chalcopyrite ZnSnAs2 (I-42d) (element: Sn) was studied in r2SCAN+rVV10, harmonic, where its r2SCAN+vdW rms vibrational amplitude of Sn per Cartesian direction at 298 K equals 0.097 Å.